Computed values

interstitial B at the Σ7 (321)[-111] symmetric tilt grain boundary in CsCl-type RuAl, one solute atom per 1.00 nm² by PBEsol (remark: not checked against measurements) → segregation energy for the energetically preferred site, interstitial solute in bulk RuAl as reference (negative = stable segregation) -1.49 eV